First-principles data

When orthorhombic RbLi2Br2Cl (space group Cmcm) is calculated with r2SCAN+rVV10 shifted to the HSE06 gap, the refractive index along the a axis at 589 nm is 1.67, the refractive index along the b axis at 589 nm is 1.66 and the index of refraction for c-polarized light (589 nm) is 1.67. We ran r2SCAN+rVV10 shifted to the HSE06 gap on monoclinic SbP3Se9 (space group Cc) and found that its refractive index along the a axis at 589 nm is 3.29, its refractive index along the b axis at 589 nm is 3.37 and its index of refraction at 589 nm for light polarized perpendicular to the ab-plane is 3.78. We ran r2SCAN+rVV10 shifted to the HSE06 gap on BaBiCuTe3 (space group P21/m) and found that its refractive index for 589 nm light polarised at an angle of 26° to the a-axis is 3.77, its refractive index along the b axis at 589 nm is 4.12 and its refractive index (589 nm, 39° from c) is 4.46. We ran r2SCAN+rVV10 shifted to the HSE06 gap on Sr2BiGaTe5 (space group Cmc21) and found that its refractive index along the a axis at 589 nm is 4.09, its refractive index along the b axis at 589 nm is 3.70 and its index of refraction for c-polarized light (589 nm) is 3.71. When triclinic ZnFeP2O7 (space group P-1) is calculated with r2SCAN+U shifted to the HSE06 gap, the index of refraction at 589 nm almost perpendicular to the ab-plane is 1.70, the principal refractive index at 589 nm (22° from b) is 1.72 and the refractive index for 589 nm light polarised at an angle of 11° to the a-axis is 1.74. When Tl5Se2I (space group I4/mcm) is calculated with r2SCAN+rVV10 shifted to the HSE06 gap, the n⊥c (λ = 589 nm) is 4.47 and the index of refraction for c-polarized light (589 nm) is 3.86. When tetragonal Fr5CuO2Te (space group P4/mmm) is calculated with r2SCAN+rVV10 shifted to the HSE06 gap, the n⊥c (λ = 589 nm) is 2.04 and the index of refraction for c-polarized light (589 nm) is 2.08. We ran r2SCAN+rVV10 shifted to the HSE06 gap on C8H6N2O3 (space group P21/c) and found that its refractive index for 589 nm light polarised at an angle of 17° to the a-axis is 1.62, its refractive index along the b axis at 589 nm is 2.08 and its refractive index (589 nm, 20° from c) is 2.31. When monoclinic Sr2LaGa11O20 (space group Cm) is calculated with r2SCAN shifted to the HSE06 gap, the refractive index for 589 nm light polarised at an angle of 9° to the a-axis is 1.82, the refractive index along the b axis at 589 nm is 1.83 and the index of refraction at 589 nm almost perpendicular to the ab-plane is 1.86. We ran r2SCAN+rVV10 shifted to the HSE06 gap on orthorhombic ordered KNa0.5Li0.5Se (space group Ibam) and found that its refractive index along the a axis at 589 nm is 2.03, its refractive index along the b axis at 589 nm is 2.05 and its index of refraction for c-polarized light (589 nm) is 2.02. When orthorhombic YbCrO3 (space group Pnma) is calculated with r2SCAN+U shifted to the HSE06 gap, the refractive index along the a axis at 589 nm is 2.33, the refractive index along the b axis at 589 nm is 2.23 and the index of refraction for c-polarized light (589 nm) is 2.13. When KNa2Tl3Cl6 (space group C2/m) is calculated with r2SCAN+rVV10 shifted to the HSE06 gap, the refractive index for 589 nm light polarised at an angle of 50° to the a-axis is 1.90, the refractive index along the b axis at 589 nm is 1.90 and the refractive index (589 nm, 34° from c) is 1.93. When C7H5AlCl2O2 (space group P-1) is calculated with r2SCAN+rVV10 shifted to the HSE06 gap, the refractive index for 589 nm light polarised at an angle of 20° to the a-axis is 1.56, the principal refractive index at 589 nm (19° from b) is 1.82 and the refractive index (589 nm, 29° from c) is 1.91. When monoclinic CrNbMoO6 (space group C2/c) is calculated with r2SCAN+U shifted to the HSE06 gap, the refractive index (589 nm, 12° from c) is 2.48, the refractive index for 589 nm light polarised at an angle of 13° to the a-axis is 2.69 and the refractive index along the b axis at 589 nm is 2.95. When monoclinic ordered K0.5Na0.5ReO4 (space group C2/m) is calculated with r2SCAN shifted to the HSE06 gap, the index of refraction at 589 nm almost perpendicular to the ab-plane is 1.84, the refractive index along the b axis at 589 nm is 1.85 and the refractive index for 589 nm light polarised at an angle of 9° to the a-axis is 1.88. We ran r2SCAN+rVV10 shifted to the HSE06 gap on Cs2RbMgBr5 (space group Immm) and found that its refractive index along the a axis at 589 nm is 1.72, its refractive index along the b axis at 589 nm is 1.70 and its index of refraction for c-polarized light (589 nm) is 1.73. We ran r2SCAN shifted to the HSE06 gap on orthorhombic Pb5ZnGa6S15 (space group Ama2) and found that its refractive index along the a axis at 589 nm is 2.87, its refractive index along the b axis at 589 nm is 2.79 and its index of refraction for c-polarized light (589 nm) is 2.80. We ran r2SCAN shifted to the HSE06 gap on triclinic WO3 (space group P-1) and found that its index of refraction at 589 nm almost perpendicular to the ab-plane is 2.31, its principal refractive index at 589 nm (8° from b) is 2.39 and its refractive index for 589 nm light polarised at an angle of 5° to the a-axis is 2.45. We ran r2SCAN+U+rVV10 shifted to the HSE06 gap on CsCr2Cl6 (space group P-31m) and found that its n⊥c (λ = 589 nm) is 1.78 and its index of refraction for c-polarized light (589 nm) is 1.83. We ran r2SCAN+U shifted to the HSE06 gap on monoclinic NiCoP2O7 (space group C2) and found that its refractive index (589 nm, 10° from c) is 1.73, its refractive index at 589 nm nearly parallel to a* is 1.76 and its refractive index along the b axis at 589 nm is 1.76. When hexagonal RbZn4SbO7 (space group P63mc) is calculated with r2SCAN shifted to the HSE06 gap, the n⊥c (λ = 589 nm) is 1.98 and the index of refraction for c-polarized light (589 nm) is 1.99. When triclinic LiPbP3O9 (space group P-1) is calculated with r2SCAN shifted to the HSE06 gap + SOC, the refractive index (589 nm, 54° from c) is 1.72, the refractive index for 589 nm light polarised at an angle of 37° to the a-axis is 1.74 and the principal refractive index at 589 nm (46° from b) is 1.76. We ran r2SCAN+rVV10 shifted to the HSE06 gap on RbCuTe (space group P-6m2) and found that its n⊥c (λ = 589 nm) is 2.98 and its index of refraction for c-polarized light (589 nm) is 2.18. When triclinic BaSi7P10 (space group P1) is calculated with r2SCAN shifted to the HSE06 gap, the refractive index at 589 nm nearly parallel to a* is 3.50, the refractive index (589 nm, 32° from c) is 3.59 and the principal refractive index at 589 nm (15° from b) is 3.63.